DFT results

Ti2NiPt (Pmmn) by r2SCAN => D(EF) 0.42 per eV per atom
KIr(HF2)F4 (P1) by r2SCAN => calculated direct band gap 0.89 eV
Cu8Si (I4/mmm) by r2SCAN => absorption cross section per particle volume (C_abs/V) for a small sphere immersed in water, 400 to 700 nm 26 μm²/μm³, absorption cross section per particle volume (C_abs/V) for a small sphere immersed in water, 700 to 1350 nm 1.5 μm²/μm³
LiAc2RuO6 (C2/m) by r2SCAN => effective mass of electrons 1.80 m₀
Li2YScTe4 (P2/m) by r²SCAN+rVV10 shifted to the HSE06 gap => RI (λ = 589 nm, ⊥ ab plane) 3.12, index of refraction for b-polarized light (589 nm) 3.58, refractive index na at 589 nm 3.65
Ti6CO2N3 (C2/m) by r2SCAN => unscreened plasma frequency 4.11 eV, root mean square (RMS) electron velocity on the Fermi surface 3.78 ×10⁵ m/s, interconnect figure of merit ρλ 11.8 ×10⁻¹⁶ Ω m², minimum plasma frequency 3.07 eV, maximum plasma energy ħω_p 4.90 eV, resistivity scaling figure of merit ρλ for the best axis 8.53 ×10⁻¹⁶ Ω m²
ZnCo4S8 (F-43m) by r2SCAN => mean atomic volume 16.4 Å³ per atom
La5RuTe4 (I4/m) by r²SCAN+rVV10 => DOS at EF with SOC 0.85 per eV per atom
La2RuN3 (Immm) by r2SCAN => unscreened plasma frequency 0.46 eV, root mean square (RMS) electron velocity on the Fermi surface 2.37 ×10⁵ m/s, interconnect figure of merit ρλ 649 ×10⁻¹⁶ Ω m², minimum plasma frequency 0.20 eV, maximum plasma energy ħω_p 0.58 eV, resistivity scaling figure of merit ρλ for the best axis 451 ×10⁻¹⁶ Ω m²
CrB-type NbB (Cmcm) by r2SCAN => perceptual lightness L* 77, colour parameter a* 2, b* value 8, colour coordinate C* (CIELAB) 8
La2Ni9In (Cmmm) by r2SCAN => unscreened plasma frequency 2.95 eV, root mean square (RMS) electron velocity on the Fermi surface 2.63 ×10⁵ m/s, interconnect figure of merit ρλ 16.7 ×10⁻¹⁶ Ω m², minimum plasma frequency 2.78 eV, maximum plasma energy ħω_p 3.09 eV, resistivity scaling figure of merit ρλ for the best axis 14.7 ×10⁻¹⁶ Ω m²
Li3Ba2HgSb4 (P-4m2) by r²SCAN+rVV10 => absorptive part of the interband relative permittivity at 0.5 eV 6.5, absorptive part of the interband relative permittivity at 0.75 eV 2.7, absorptive part of the interband relative permittivity at 1 eV 3.6, absorptive part of the interband relative permittivity at 1.25 eV 4.0, absorptive part of the interband relative permittivity at 1.5 eV 4.2, absorptive part of the interband relative permittivity at 2 eV 7.4
Na3PO4·3H2O (R3) by r2SCAN => energy offset between the first and second valence bands 0.00 eV
YPuNBr3 (C2/m) by r²SCAN+rVV10 => average atomic basin volume of yttrium from Bader analysis 14.6 Å^3, average atomic basin volume of plutonium from Bader analysis 20.5 Å^3, average atomic basin volume of nitrogen from Bader analysis 16.9 Å^3, average atomic basin volume of bromine from Bader analysis 34.6 Å^3
UWO5 (P222_1) by r²SCAN+U => me* along b 7.3 m₀, electron m* (∥ c) 11 m₀, effective electron mass in the a direction 17 m₀
ordered Hf0.5Zr0.5Mn2 (R3m) by r2SCAN => log-log slope of magnetic moment versus volume 1.69, inverse volume compressibility 72.9 GPa
KNiOs2O8 (C2/m) by r²SCAN+U => magnitude of e²qQ/h at the Ni site 30.8 MHz, highest nuclear quadrupole resonance frequency of nickel 15.4 MHz
Fr2ScInF6 (Fm-3m) by HSE06 => calculated direct band gap 5.29 eV, calculated band gap with SOC 5.00 eV, calculated smallest same-k valence-to-conduction gap with SOC 5.26 eV
Sr2CaSnTe4 (P2/m) by r²SCAN+rVV10 => me* along b 0.34 m₀, conduction-band effective mass at 3° from [101] 0.35 m₀, conduction-band effective mass at 3° from [10−1] 0.57 m₀
Fe3NiSi (P213) by r2SCAN => D(EF) 0.71 per eV per atom
La2Cu2O2TeS (P4mm) by r2SCAN => minimum La–O interatomic distance 2.37 angstrom, minimum Cu–S interatomic distance 2.39 angstrom, minimum Cu–Te interatomic distance 2.67 angstrom
SrAlF5 (C2/c) by r2SCAN => electron m* at 4° relative to the c axis 0.55 m₀, me* along b 0.57 m₀, me* at 4° from the (100) plane normal 0.58 m₀
LaCu (Cmcm) by r2SCAN => reflectivity (450 nm) 43 %, reflectivity (550 nm) 61 %, reflectivity (633 nm) 63 %, reflectivity (650 nm) 64 %
BaAu2Ge2 (I4/mmm) by r2SCAN => average QTAIM charge of Ba 1.34 e, average QTAIM charge of Au -0.83 e, average QTAIM charge of Ge 0.16 e
ThNi2Sn2 (P4/nmm) by r2SCAN => product of resistivity and electron mean free path along the least favourable axis 21.7 ×10⁻¹⁶ Ω m²
Sc2FeGeSi (C2/m) by r2SCAN => EFG tensor eigenvalue Vzz for Si 2.47 ×10²¹ V/m², Si quadrupolar asymmetry parameter ηQ 0.21
Sc3Pd2Ga4 (C2/m) by r2SCAN => average atomic basin volume of scandium from Bader analysis 11.4 Å^3, average atomic basin volume of palladium from Bader analysis 22.6 Å^3, average atomic basin volume of gallium from Bader analysis 19.1 Å^3
HfTaSe4 (C2/m) by r²SCAN+rVV10 => absorptive part of the interband relative permittivity at 3 eV 4.2, absorptive part of the interband relative permittivity at 5 eV 8.3
LaMgMnGe2 (I-4m2) by r2SCAN => local magnetic moment on La -0.07 μ_B, local magnetic moment on Mg -0.03 μ_B, local magnetic moment on Mn 3.86 μ_B, local magnetic moment on Ge -0.06 μ_B
PdAu2Ga4 (C2/m) by r2SCAN => per-atom electron population of the occupied Pd(4d) states 9.3, centroid of the occupied Pd 4d PDOS (EF = 0) -3.57 eV, per-atom electron population of the occupied Au(5d) states 9.5, centroid of the occupied Au 5d PDOS (EF = 0) -5.25 eV, per-atom electron population of the occupied Ga(4s) states 1.3, centroid of the occupied Ga 4s PDOS (EF = 0) -6.14 eV
LaAuAl (Imm2) by r2SCAN => B0 75 GPa
MnHfN2 (I41/amd) by r2SCAN => average atomic basin volume of manganese from Bader analysis 9.7 Å^3, average atomic basin volume of hafnium from Bader analysis 10.2 Å^3, average atomic basin volume of nitrogen from Bader analysis 12.6 Å^3